Calculated properties

tetragonal AgRb5O2Te (space group P4/mmm) by r²SCAN -> calculated maximum gap around the Fermi energy 1.553 eV, calculated energy gap between occupied and unoccupied states 1.553 eV
tetragonal InNi2Pu2 (space group P4/mbm), neutral nickel-on-plutonium antisite, calculated in a cell of 30 atoms by PBEsol (remark: not the ground state) -> DOS within ~0.4 eV of E_F 2.563 states/eV per atom, spin polarization near E_F 75.84 %, M_tot per cell 56.23 μB, maximum site-projected spin moment 4.607 μB
orthorhombic PtGeTe (space group Pca21), neutral tellurium-on-germanium antisite, calculated in a cell of 24 atoms by PBEsol -> calculated energy gap between occupied and unoccupied states 0.000 eV
monoclinic Zn7MgS5Se3 (space group Cm), neutral zinc vacancy (site 7 of 7), calculated in a cell of 32 atoms by HSE06 (remark: doubtful: the run may have ended in a false, metastable or unconverged electronic or spin state) -> calculated maximum gap around the Fermi energy 1.925 eV, calculated energy gap between occupied and unoccupied states 0.689 eV